Calculated properties

polar orthorhombic (Pca21) ZrO2 with Y on 6.25% of the cation sites and compensating vacancies on 1.56% of the O sites, (001) film at -1% biaxial strain, one quasi-random Zr30Y2O63 cell, uniform polarization reversal with oxygen crossing the cation planes, through Pbcm by HSE06 on r²SCAN+rVV10 geometries (remark: not checked against measurements) -> polarization switching barrier 161.3 meV per formula unit
N_O in amorphous Ga-Zn oxide (Ga:Zn = 2:1), originally four-coordinate O site, 1.94 Å to Ga, 1.97 Å to Zn, 1.98 Å to Zn, 2.13 Å to Ga by HSE06 (remark: a learned potential made the glass; not checked against measurements, and a related check on crystals missed; a single hole may be bound too weakly; one site in one model) -> donor ionization energy (0/+1) 1.75 eV, charge-state transition level (−1/0) under the CBM 2.08 eV, charge-state transition level (0/+1) referenced to the VBM 1.34 eV, acceptor ionization energy (−1/0) 1.01 eV
clean amorphous HfO$_{2}$, reaction Hf(NEtMe)4 → Hf(NEtMe)3* + NEtMe* (Hf(NEtMe)4 = tetrakis(ethylmethylamido)hafnium), 1.19 nm² supercell by ωB97M-V//r²SCAN+rVV10 (remark: r2SCAN+rVV10 missed its lab check on barriers; crowded by its periodic images; one patch of a glass that a learned potential made) -> apparent activation energy relative to the separated reactants -3.63 eV
In-Ga-Zn oxide (amorphous, 1:2:1 metal atomic ratio), O atom (of a hydroxyl; neighbours Ga at 1.87 Å (which has 4 O), In at 2.21 Å (6 O), Zn at 2.30 Å (5 O); H at 0.977 Å; 0.98 Å from the defect) at interstitial H (charge +1; as a hydroxyl; nearest metals Ga at 2.4 Å, Zn at 2.7 Å, In at 2.7 Å, Ga at 2.8 Å and In at 3.0 Å) by r²SCAN with half a core hole (remark: such values missed their lab check; a learned potential made the glass) -> chemical shift of the O K absorption edge onset vs. the same atom with the defect absent 2.52 eV, O K-edge XAS centroid shift vs. the same atom in the defect-free structure 1.31 eV